| Crystal | Space group | System | Theory | Remark | Result |
|---|---|---|---|---|---|
| Ca at the coincidence-site-lattice interface Cu(111)/bcc Ta(110) | - | 1 solute per 0.78 nm², 14:10 surface unit cell match, twist angle 10.2°, Ta strain 3.1% and -2.7% | r²SCAN | not checked against measurements; an idealized interface, with no sites tried inside the Ta | solute binding energy at the most stable site relative to a substitutional site in bulk Cu, negative if bound -0.45 eV |
| α-quartz SiO2 | P3221 | C on O's site next to F on O's site, net spin 1 μB at charge 0 and 0 μB at charge -1 | HISS + one-dimensional multiphonon theory with HSE06 coupling | such values missed their lab check badly, and real capture can be far faster | direct multiphonon electron capture cross-section at room temperature, charge state 0 1.9e-24 cm² |
| intermediate minimum on the potential energy surface for the gas-phase ligand exchange ScBr3 + Al(C2H5)3 → Sc(C2H5)Br2 + Al(C2H5)2Br | - | spin multiplicity 1, containing both the breaking and the forming bonds | ωB97X-D3(BJ) | - | aluminum–bromine distance for the bond that the reaction forms 2.49 angstrom; bond order (Mayer) of the Al–Br bond formed on going from reactants to products 0.48 |
| Sn_ad on free-standing ML phosphorene | - | - | rev-vdW-DF2 | not checked against measurements | binding energy of the free neutral atom to the sheet (positive if bound) 2.03 eV |
| clean Al(111) single-crystal surface | - | ordered monolayer of the thiol C6H5F9S (R-SH → RS* + ½ H2, R = 1H,1H,2H,2H-perfluorohexyl) | optB88-vdW on rev-vdW-DF2 geometries | not checked against measurements; a thicker slab binds a little more weakly; a small difference, which magnifies errors | reaction energy per additional molecule as coverage goes from 2.42 to 2.90 nm⁻² (negative if favourable) -2.5 eV; reaction energy per additional molecule as coverage goes from 2.90 to 3.63 nm⁻² (negative if favourable) -2.3 eV |
| N on O's site with added H near the interface of amorphous Al2O3 on amorphous InGaZnO4 | - | 6.5 Å into the amorphous InGaZnO4 from interface 1 | HSE | one site in one model; the passivant doesn't stay bonded at the defect; its depth differs with its charge; this method missed its lab check | isotropic HFCC (14N) of the atom with the largest spin population, charge state +5 43.4 MHz |
| 4H-CSi | - | iridium substituting for carbon (IrC), 4H structure, iridium relaxes away from the quasi-cubic carbon site, net charge -1, 1 × 10^20 defects/cm^3, ignoring scattering by free carriers, mean over all directions | PBEsol (partly with r²SCAN force constants) + T-matrix and Boltzmann transport | the same calculation in r2SCAN missed its lab check on dopants that give free carriers; the defect's scattering is probably a little low; from a small supercell, whose images affect the defect strongly | lattice thermal conductivity reduction at room temperature 75 %; thermal resistivity increment ΔW (300 K) 7.2 m K/kW |
| zinc-blende GeSi | No. 216 | oxygen–hydrogen complex (O_i–H_i), ordered alloy, total magnetic moment 0 μB for q = +1 and 1 μB for q = 0, metastable configuration for q = 0 | HSE | one charge is never the lowest (negative U); one charge would lose its carrier to a band; depends on the cell's size; such energies were too low in their lab check | E_em for hole capture at q = 0 (vertical, if radiative) 1.07 eV |
| elementary step CH3OH* → CH3O* + H* on CO-covered Ir(211) with 9.1 preadsorbed CO per nm² | - | periodic surface cell of 1.09 square nanometres | r²SCAN+rVV10//rev-vdW-DF2 | not checked against measurements | Δ_rE for separately adsorbed species 0.38 eV |
| RhF adsorbed on Rh(111) with an Zn precoverage of 11.9 nm⁻² | - | periodic surface cell of 1.01 square nanometres | RPBE//rev-vdW-DF2 | the same calculation in rev-vdW-DF2 missed its lab check on clean surfaces | formation energy relative to Rh(s), HF(g) and H2(g) -0.24 eV; adsorption energy relative to that on the clean surface (positive = destabilized) -1.25 eV |
| the reaction CHCHCH* → C2H2* + CH* on Al-terminated Ni2Al3(10-11) | - | - | harmonic transition-state theory on RPBE//rev-vdW-DF2 | a much lower path may exist | log10 of the rate constant of the forward reaction in s⁻¹ at 200 °C -2.5; log10 of the rate constant of the forward reaction in s⁻¹ at 300 °C 0.2; log10 of the rate constant of the forward reaction in s⁻¹ at 400 °C 2.1; log10 of the reverse rate coefficient in s⁻¹ per surface site at 300 °C, for unit coverages of the reacting species -5.8 |
| clean (110) surface of In0.5Ga0.5As | - | O atom (bonded to H and C) of intact adsorbed HCOOH, surface coverage 0.69 nm⁻² | PBEsol ΔSCF on r²SCAN+rVV10 geometries | its lab check passed, but had no case like this; the alloy is an ordered stand-in; less sure, as electrons probably drifted into a level that the hole pulls down | O 1s BE (vs. E_vac of the adsorbate-free surface, one-point calibration to experiment) 538.84 eV |
| a-InGaZnO4 cooled at a rate of 3 × 10¹² K/s | - | Ga atom (with a share of the trapped electrons; neighbours O at 1.89, 1.95 and 1.95 Å; nearest metal In at 2.66 Å; 1.56 Å from the defect) at an O vacancy holding one H (charge -1; as H on metal; the missing O was bonded to 1 In, 1 Ga and 1 Zn; nearest metals Ga at 1.6 Å, In at 1.9 Å, Zn at 1.9 Å, Ga at 3.2 Å and In at 3.5 Å) | LAK ΔSCF on r²SCAN geometries | not checked against measurements; a learned potential made the glass; metals trap two of the electrons, and in HSE06 such forms are almost never as stable as charge +1; includes a lasting rearrangement of the glass; without the cell's charged background, about 0.2 eV higher per unit of positive charge | Ga 2p binding energy relative to the average for gallium in the defect-free film -0.17 eV |
| one Cl atom on defective freestanding ML h-BN (single V_N) | - | relaxed defect not equivalent on both faces, the upper face chosen by convention | rev-vdW-DF2 on r²SCAN+rVV10 geometries | r2SCAN+rVV10 missed the one such barrier measured; partly strain, at r2SCAN+rVV10's lattice constant | E_TS for permeation (relative to the free atom) 0.77 eV; energy of the penetration transition state referenced to ½ Cl2 2.19 eV; penetration TS energy referenced to an adatom on the defect-free sheet 1.51 eV |
| interstitial zinc near the interface between amorphous HfO2 and the underlying amorphous InGaZn4O7 | - | 1.0 Å into the amorphous InGaZn4O7 from interface 2, bonded to 4 O at charge +2, Fermi level at the VBM of amorphous InGaZn4O7, against hcp Zn | HISS | one site in one model; includes a wider rearrangement of the stack; the defect moves or rebonds away from this site; not converged with the cell's size; a hybrid's energy for a metal is a doubtful reference; not checked against measurements | formation energy, charge state +2 -7.35 eV |
| Sc-O bond breaking by HF2⁻(aq) in Sc2O3 modeled as a Sc(OH)2(H2O)-OSc(OH)2(H2O) cluster | - | 3 additional explicit water molecules, 1 M etchant, pathway in which the metal first binds the incoming group | r²SCAN-D4/SMD//B3LYP-D4 | this method missed its lab check; the metal has fewer neighbors than in many solids, so may react far more easily than its film; the metal may hold too few waters; ωB97M-V's barriers on metals are below measured ones; forms with a further bridge, which can be much lower, were left out | free energy of activation ΔG_act (25 °C, max. rise from reactants or any prior minimum) 50.7 kJ/mol; log10 of the reaction rate per bond in 1/s from the Eyring equation at 25 °C with 1 M etchant 3.9 |